Calculated properties

When Ca2MgVO4 [Cmmm] is calculated with PET-OMat-S (machine-learned potential) (remark: not the ground state), the B$_{0}$ is 124 GPa.
When BaSrZn [F$\bar{4}$3m] is calculated with PET-MAD-S 1.6 (machine-learned potential), the B$_{0}$ is 11 GPa.
When CsKCdO$_{2}$ [C2/m] is calculated with MACE-MPA-0 (machine-learned potential), the B$_{0}$ is 22 GPa.
When BiAlO$_{2}$S [P4mm] is calculated with SevenNet-l3i5 (machine-learned potential), the B$_{0}$ is 101 GPa.
We ran DFT (PBEsol) on Y$_{2}$Pt$_{3}$PdSi$_{2}$ [P3m1] and found that its B$_{0}$ is 148 GPa.
We ran DFT (r2SCAN) on CaMgTl$_{2}$BrCl$_{5}$ [P1] and found that its B$_{0}$ is 32 GPa.
When Au$_{3}$N [Pm$\bar{3}$m] is calculated with DFT (LDA), the B$_{0}$ is 132 GPa.
When Mg$_{2}$AgAl [P6$_{3}$/mmc] is calculated with PET-OMat-S (machine-learned potential), the B$_{0}$ is 58 GPa.
When MgRhCuGa [F$\bar{4}$3m] is calculated with DFT (PBEsol), the B$_{0}$ is 137 GPa.
We ran DFT (PBEsol) on AgHg$_{2}$GaSe$_{2}$S$_{2}$ [Cm] and found that its B$_{0}$ is 46 GPa.
When TiNb$_{2}$Si$_{6}$ [C222] is calculated with DFT (PBEsol), the B$_{0}$ is 177 GPa.
We ran DFT (r2SCAN) on CaMgSe2 [R-3m] and found that its B$_{0}$ is 59 GPa.
We ran EAM (force field) on Ta$_{5}$Mo$_{3}$ [Im$\bar{3}$m] and found that its B$_{0}$ is 210 GPa.
We ran DFT (PBEsol) on MgZn$_{2}$Se$_{3}$ [P3m1] and found that its B$_{0}$ is 58 GPa.
When ZrSn$_{3}$SSe$_{7}$ [P3m1] is calculated with optB88-vdW, the B$_{0}$ is 32 GPa.
We ran MACE-MPA-0 (machine-learned potential) on Zr$_{4}$CO [P2/m] and found that its B$_{0}$ is 142 GPa.
When AlPt [Pm-3m] (on the lattice of ScPt) is calculated with DFT (r2SCAN), the B$_{0}$ is 61 GPa.
We ran PET-OMat-S (machine-learned potential) on Mg$_{4}$PdIn [I422] and found that its B$_{0}$ is 52 GPa.
When GaAlSeS [P3m1] is calculated with PBEsol+D3(BJ), the B$_{0}$ is 39 GPa.
When double perovskite LiLa$_{2}$NbO$_{6}$ is calculated with MACE-MPA-0 (machine-learned potential), the B$_{0}$ is 97 GPa.
When Ti$_{3}$MoW$_{2}$Ge$_{2}$Si [Amm2] is calculated with hybrid DFT (HSE06), the B$_{0}$ is 200 GPa.
When Pd$_{3}$Ag$_{3}$Sn$_{2}$ [P$\bar{6}$m2] is calculated with SevenNet-l3i5 (machine-learned potential), the B$_{0}$ is 113 GPa.
We ran PET-OMat-S (machine-learned potential) on CdCo3O4 [R-3m] (remark: not the ground state) and found that its B$_{0}$ is 149 GPa.
When Pd$_{2}$Cu$_{2}$Zn [I4/mmm] is calculated with DFT (PBEsol), the B$_{0}$ is 175 GPa.